{"formula": "tetragonal Cu2NiFeS4", "sg": "P-42m", "case": "spins: c", "xc": "r²SCAN with spin-orbit coupling", "momentum-space distance between the Weyl points closest to the Fermi energy, calculated with r2SCAN [Å⁻¹]": 0.00}